At the effective-mass theory with HSE06 parameters and dopant level, in ionisation statistics level, Si with 8.5×10¹⁴ cm⁻³ P shows a freezeout temperature of 58.8 K. At the effective-mass theory with HSE06 parameters and dopant level, in ionisation statistics level, phosphorus-doped SiC (dopant concentration 1×10¹⁶/cm³, strain +0.6%) shows a freezeout temperature of 110 K. According to effective-mass theory with HSE06 parameters and dopant level, in ionisation statistics, InP with 1×10¹³ cm⁻³ Cd at +0.6% strain has a freezeout temperature of 46.3 K. According to effective-mass theory with HSE06 parameters and dopant level, in ionisation statistics, Si with 1×10¹³ cm⁻³ Ga at +0.6% strain has a freezeout temperature of 49.1 K. According to effective-mass theory with HSE06 parameters and dopant level, in ionisation statistics, InP (dopant: Zn, dopant density: 1.2×10¹⁵/cm³, applied strain: +0.52%) has a freezeout temperature of 71.9 K. According to effective-mass theory with HSE06 parameters and dopant level, in ionisation statistics, strained GaP:C with N_C = 4×10¹³ cm⁻³ and ε = +0.5% has a freezeout temperature of 59.2 K. According to effective-mass theory with HSE06 parameters and dopant level, in ionisation statistics, GaP with 2×10¹³ cm⁻³ Mg at +0.6% strain has a freezeout temperature of 53.0 K. According to effective-mass theory with HSE06 parameters and dopant level, in ionisation statistics, strained GaAs:Zn with N_Zn = 2×10¹³ cm⁻³ and ε = +0.55% has a freezeout temperature of 31.5 K.